Simulation summary

We ran HSE on SrPdGa3 (Cmcm) (r2SCAN structure, axes c < a < b) and found that its average Fermi velocity is 8.09 ×10⁵ m/s. When TaH2 (Fm-3m) (r2SCAN structure) is calculated with r2SCAN + spin-orbit coupling, the average Fermi velocity is 5.99 ×10⁵ m/s. We ran LAK on BaNiO3-type barium zirconium selenide (r2SCAN structure) (remark: without dispersion, so weakly bound layers or chains may lie too far apart; its Fermi surface is small, so slight doping could change this greatly; it has a gap, or nearly one, in some functional, so may be no metal) and found that its average Fermi velocity is 2.88 ×10⁵ m/s. When orthorhombic hafnium rhodium silicide (HfRhSi) (#62) (r2SCAN structure, axes b < a < c) is calculated with r²SCAN, the average Fermi velocity is 2.94 ×10⁵ m/s. When tetragonal yttrium iridium boride (YIr₄B₄) (#86) (r2SCAN structure) is calculated with r2SCAN + spin-orbit coupling, the average Fermi velocity is 3.32 ×10⁵ m/s. We ran GGA-PBEsol on cubic intermetallic Li₂MgIn (#225) (r2SCAN structure) and found that its average Fermi velocity is 10.1 ×10⁵ m/s. When tetragonal intermetallic Hf₂Au (#139) (r2SCAN structure) is calculated with HSE, the average Fermi velocity is 7.54 ×10⁵ m/s. When orthorhombic intermetallic LuNiGa₄ (#63) (r2SCAN structure, axes a < c < b) is calculated with LAK, the average Fermi velocity is 7.86 ×10⁵ m/s. When CaCu5-type SrCu5 (P6/mmm) (r2SCAN structure) is calculated with r2SCAN + spin-orbit coupling, the average Fermi velocity is 7.47 ×10⁵ m/s. When rhombohedral intermetallic La₂Ir₇ (#166) (r2SCAN structure) is calculated with r²SCAN, the average Fermi velocity is 2.92 ×10⁵ m/s. We ran LAK on orthorhombic palladium sulfide (Pd₃S) (#63) (r2SCAN structure, axes b < c < a) and found that its average Fermi velocity is 4.91 ×10⁵ m/s. We ran r²SCAN on orthorhombic hafnium diphosphide (#62) (r2SCAN structure, axes b < a < c) and found that its average Fermi velocity is 5.33 ×10⁵ m/s. When tetragonal potassium niobium oxide (KNb₄O₆) (#123) (r2SCAN structure) is calculated with r²SCAN, the average Fermi velocity is 4.92 ×10⁵ m/s. When PdSb2 (Pa-3) (r2SCAN structure) is calculated with GGA-PBEsol, the average Fermi velocity is 5.39 ×10⁵ m/s. We ran r²SCAN on Heusler MgNi₂Sn (r2SCAN structure) and found that its average Fermi velocity is 7.15 ×10⁵ m/s. When D023 Pd₃Tl (r2SCAN structure) is calculated with HSE, the average Fermi velocity is 7.35 ×10⁵ m/s.